First-principles data

- InAg3 [P-3m1], +1.2% isotropic strain within the (0001) plane: LAK theoretical VBM–CBM gap 0.00 eV
- AlV [P-6m2], +4.5% isotropic strain within the (0001) plane: revPBE density of states within about 0.2 eV of the Fermi energy 0.795 states/eV per atom, avg. Fermi velocity vF 3.364 10⁵ m/s, total energy per atom referenced to zero strain 52.31 meV atom⁻¹, half-trace of the in-plane stress tensor (compression negative) 11.11 GPa
- Ba2ZnOsO6 [Fm-3m]: r2SCAN meta-GGA cell volume per atom 13.3 Å3/atom
- Al: DFT-LDA bulk modulus 84 GPa; vs lab value: bulk modulus = 70 GPa (typical value)
- CaF2 [P42/mnm], under biaxial strain of +3.6% in the (001) plane, other dimensions fixed: DFT (PBE) total energy per atom referenced to zero strain 15.84 meV atom⁻¹, half-trace of the in-plane stress tensor (compression negative) 4.003 GPa
- beta-tin Si [I41/amd], +2.4% strain applied along the [110] axis: r2SCAN meta-GGA theoretical VBM–CBM gap 0.00 eV; vs lab value: unstrained Si (phase not stated): band gap = 1.12 eV (298 K, indirect, bulk)
- Ga5N2P2As [R3m], -1% uniaxial strain along [0001]: DFT (PBE) cell volume per atom 17.6 Å3/atom
- CuAgCl2 [P3m1]: GFN1-xTB (tight binding) frequency of the lowest Γ-point optical mode (negative values denote imaginary frequencies) 40.94 1/cm
- BaPbFeBiO6 [F-43m]: DFT (PBEsol) (remark: doubtful) density of states within about 0.2 eV of the Fermi energy 0.152 states/eV per atom, spin polarization around the Fermi energy -81.19 %
- Al5V2 [P4/mbm], -0.5% strain applied along the [100] axis: MACE-MPA-0 (machine-learned potential) total energy per atom referenced to zero strain 0.258 meV atom⁻¹, tension-positive uniaxial stress -1.055 GPa
- ordered Hg0.5Zn0.5S0.5Te0.5 [R3m]: PET-OMat-S (machine-learned potential) formation energy from the elements -0.35 eV atom⁻¹
- SnPt2Li [Fm-3m]: DFT-LDA density of states within about 0.2 eV of the Fermi energy 0.431 states/eV per atom, avg. Fermi velocity vF 8.010 10⁵ m/s